Computed values

At the r²SCAN level, the Sc-Ti-Co compound ScTiCo$_{6}$ in #225 shows a formation energy from the elements of -0.1 eV atom⁻¹.

At the PBEsol level, calcium cyanamide (CaCN$_{2}$) in #194 shows a formation energy from the elements of -0.9 eV atom⁻¹. Experiment gives CaCN2 (R-3m) a formation enthalpy of -83.8 kcal/mol (298 K).

At the r²SCAN level, the tantalum platinum germanide TaPtGe in #62 shows a formation energy from the elements of -0.4 eV atom⁻¹.

According to r²SCAN+rVV10, La2BeCO in I4mm has a formation energy from the elements of -1.3 eV atom⁻¹.

According to r²SCAN, the La-Zn-Ga compound LaZn$_{2}$Ga$_{2}$ in #139 has a formation energy from the elements of -0.6 eV atom⁻¹.

According to r²SCAN, ReRhPt in Pnma has a formation energy from the elements of -0.2 eV atom⁻¹.

According to vdW-DF-cx, Tl$_{2}$Sn$_{2}$Po$_{3}$ in #166 has a formation energy from the elements of -0.1 eV atom⁻¹.

At the HSE06 level, double perovskite barium lutetium tantalate shows a formation energy from the elements of -3.3 eV atom⁻¹.

According to r²SCAN, Na$_{5}$TaSi$_{2}$O$_{9}$ in #99 has a formation energy from the elements of -2.5 eV atom⁻¹.

According to rev-vdW-DF2, Cs2Cu2GeS4 in C222 has a formation energy from the elements of -0.7 eV atom⁻¹.

At the r²SCAN level, the vanadium iridium boride V$_{2}$IrB$_{2}$ in #127 shows a formation energy from the elements of -0.7 eV atom⁻¹.

According to r²SCAN, the sodium lithium zinc chloride Na$_{3}$Li$_{4}$Zn$_{3}$Cl$_{13}$ in #173 has a formation energy from the elements of -1.8 eV atom⁻¹.

According to r²SCAN, barium zincate (BaZnO$_{2}$) in #62 has a formation energy from the elements of -2.2 eV atom⁻¹.

According to optB86b-vdW, ZnSiP$_{2}$S$_{8}$ in #111 has a formation energy from the elements of -0.4 eV atom⁻¹.

According to r²SCAN, MoPd4Pt4 in I4/mmm has a formation energy from the elements of -0.2 eV atom⁻¹.

According to r²SCAN+rVV10, the nickel tantalum telluride Ni$_{2}$TaTe$_{3}$ in #11 has a formation energy from the elements of -0.3 eV atom⁻¹.